Simulation summary

PoO2 (space group Fm-3m), (311) surface | r2SCAN | surface energy 0.55 J/m2
In5 Pd2 Sc4(10-3) surface (space group P2/m) | r2SCAN | surface energy 1.16 J/m2
In1 Nb6 Sb1(201) surface (space group Pm-3) | r2SCAN | surface energy 1.99 J/m2
CuAu-ordered Ga2AsP | Boltzmann equation in the hybrid HSE06 | share of the lattice thermal conductivity that is tunnelling between modes at 300 K by the Boltzmann equation in HSE06 0.13 % | ratio of the best direction's lattice thermal conductivity to the worst's at 300 K by the Boltzmann equation in HSE06 1.18 | lattice thermal conductivity in its worst direction at 300 K by the Boltzmann equation in HSE06 41.28 W/(m K) | mean width of the phonons, as a share of their frequency, at 300 K by the Boltzmann equation in HSE06 0.53 % | mean lattice thermal conductivity at 300 K by the Boltzmann equation in HSE06 46.10 W/(m K) | mean lattice thermal conductivity in HSE06 at 300 K in grains of 20 nm 6.22 W/(m K); vs expt.: GaP0.5As0.5 (alloy, F-43m): thermal conductivity = 0.14 W/(cm K), or 14 W/(m K) (polycrystal, 273 K, Te-, Se- or Si-doped, n = 2-4e18 cm-3)
Al2 Ga1 N3 (space group Cm) | r2SCANh | electronic permittivity 4.42 | lowest optical vibration at Γ 167 cm⁻¹ | highest vibration at Γ, with the longitudinal shift 884 cm⁻¹
Sr2La2MgSn3O12 (space group P1), (110) surface | r2SCAN | surface energy 1.38 J/m2
B1 Cu1 S1 Se1 (space group Cc), temperature: 600, bands: hse06, carriers: holes, doping: 19 | strained cells' levels (r2SCAN, without spin-orbit coupling) | holes' deformation potential 1.7 eV
AgCuIn2Te2S2 (space group C2) | HSE06 | computed least direct gap 0.92 eV
Sc2 Si1 Te1 (space group Cmcm) | r2SCAN | volume 22.1 Å³/atom
S1 Sc2 Si1 (space group I4_1/amd), temperature: 300, grain: 20, mass of: Si, mass: 128.0 | Boltzmann equation in r2SCAN+rVV10, with Si's mass set to 128 (remark: without scattering by electrons; metallic, and in good metals electrons carry most of the heat; the lattice part leaves out scattering by electrons, so may be too high) | mean lattice thermal conductivity at 300 K by the Boltzmann equation in r2SCAN, with one element's mass changed 21.08 W/(m K) | lattice thermal conductivity in its best direction at 300 K by the Boltzmann equation in r2SCAN, with one element's mass changed 25.63 W/(m K) | lattice thermal conductivity in its worst direction at 300 K by the Boltzmann equation in r2SCAN, with one element's mass changed 11.97 W/(m K) | ratio of the best direction's lattice thermal conductivity to the worst's at 300 K by the Boltzmann equation in r2SCAN, with one element's mass changed 2.14 | mean lattice thermal conductivity with one isotope of each element at 300 K by the Boltzmann equation in r2SCAN, with one element's mass changed 22.05 W/(m K) | lattice thermal conductivity along a at 300 K by the Boltzmann equation in r2SCAN, with one element's mass changed 25.63 W/(m K)
Ag1 Ca2 Ga7 (space group P-4m2) | r2SCAN | spin polarisation of the current, negative for the minority spin 0.00 % | lowest plasma frequency of any direction 2.37 eV | highest plasma frequency of any direction 5.59 eV | resistivity times mean free path 19.8 10⁻¹⁶ Ω m² | resistivity times mean free path, along the best axis 14.7 10⁻¹⁶ Ω m² | resistivity times mean free path, along the worst axis 64.2 10⁻¹⁶ Ω m²
Hf3 O12 Sn4 Ti1 (space group Pm) | HSE06 | volume 14.0 Å³/atom
DyVO4 (space group I41/amd) | r2SCAN+rVV10 | density 5.84 g/cm³ | energy above competing phases -195 meV/atom
Al2 Co2 Si1(11-20) surface (space group P-3m1), spin-unpolarized | r2SCAN | work function 4.83 eV
B1 Nb5 Si3 (space group P6_3/mcm) | r2SCAN | phonon-limited resistivity at 300 K along the best direction 34.98 μΩ cm
CaSnO3 (space group I4/mcm) | r2SCAN | computed band gap 3.11 eV; vs expt.: CaSnO3 (perovskite, Pnma): optical gap = 4.44 eV
B4 Gd1 Mo1 (space group Pbam) | r2SCAN (remark: the magnetic order is undecided) | net magnetic moment 0.00 μB/atom
Pd6 S1 (space group P2_1/c) | r2SCAN | formation energy -0.13 eV/atom
O3 P1 Rb1 (space group P2_1/c) | r2SCAN+rVV10 | density 3.40 g/cm³ | energy above competing phases -83 meV/atom | cohesive energy 5.05 eV/atom
Ca1 In1 Rh1 (space group Pnma) | linear response in r2SCAN | electron-phonon coupling λ 0.32
rhombohedral MoB2(10-14) surface | r2SCAN+rVV10 | surface energy 2.73 J/m2
Mn3CrSe6 (space group R-3), (11-26) surface | r2SCAN | surface energy 0.41 J/m2
C3 Hf1 Zr2 (space group P-3m1) | Ziman's formula (on r2SCAN's electron-phonon coupling, with PBEsol's spin-orbit correction) | rise of the phonon-limited resistivity with temperature at 300 K in r2SCAN, with any correction for spin-orbit coupling 0.508 % per K
Ba1 Ca1 O6 Ti2(001) surface (space group P4/mmm) | r2SCAN | surface energy 1.08 J/m2